Computed values

Q: What does r2SCAN give for DyCu₄Ag (space group F4̄3m, cubic)?
A: The mean Bader charge (Dy) is 1.56 e, the mean Bader charge (Cu) is -0.29 e and the mean Bader charge (Ag) is -0.40 e.

Q: What does r2SCAN give for CaY₅Ag₆ (space group Cmmm, orthorhombic)?
A: The mean Bader charge (Ca) is 1.33 e, the mean Bader charge (Y) is 1.59 e and the mean Bader charge (Ag) is -1.55 e.

Task: estimate the r2SCAN+U result for NiMnSbO₆ (space group P3̄1c, trigonal).
Answer: mean Bader charge (Ni) 1.47 e, mean Bader charge (Mn) 2.02 e, mean Bader charge (Sb) 3.06 e and mean Bader charge (O) -1.09 e

Q: What does r2SCAN give for Nb₁₂InGa₃ (space group Pmmm, orthorhombic)?
A: The mean Bader charge (Nb) is 0.28 e, the mean Bader charge (In) is -0.81 e and the mean Bader charge (Ga) is -0.87 e.

Task: estimate the r2SCAN result for NaCuTiSeS2 (space group Cmcm).
Answer: mean Bader charge (Na) 0.88 e, mean Bader charge (Cu) 0.40 e, mean Bader charge (Ti) 1.80 e, mean Bader charge (Se) -0.93 e and mean Bader charge (S) -1.08 e

Q: What does r2SCAN give for MgHfRuRh (space group F-43m)?
A: The mean Bader charge (Mg) is 1.59 e, the mean Bader charge (Hf) is 1.57 e, the mean Bader charge (Ru) is -1.53 e and the mean Bader charge (Rh) is -1.62 e.

Q: What does r2SCAN give for Sc₄HfAu₅ (space group P4/mmm, tetragonal)?
A: The mean Bader charge (Sc) is 1.66 e, the mean Bader charge (Hf) is 1.65 e and the mean Bader charge (Au) is -1.66 e.

Q: What does r2SCAN give for Tb2Ni2Sn (space group P4/mbm)?
A: The mean Bader charge (Tb) is 1.42 e, the mean Bader charge (Ni) is -1.00 e and the mean Bader charge (Sn) is -0.84 e.

Task: estimate the r2SCAN result for brizziite (sodium metaantimonate).
Answer: mean Bader charge (Na) 0.89 e, mean Bader charge (Sb) 3.02 e and mean Bader charge (O) -1.30 e

Task: estimate the r2SCAN result for TaW₅Mo₂ (space group Pbam, orthorhombic).
Answer: mean Bader charge (Ta) 0.74 e, mean Bader charge (W) -0.14 e and mean Bader charge (Mo) -0.02 e

Task: estimate the r2SCAN result for La₁₂Fe₆Bi (space group Im3̄, cubic).
Answer: mean Bader charge (La) 0.81 e, mean Bader charge (Fe) -1.27 e and mean Bader charge (Bi) -1.74 e

Task: estimate the r2SCAN result for Ba3Al5 (space group P63/mmc).
Answer: mean Bader charge (Ba) 1.07 e and mean Bader charge (Al) -0.64 e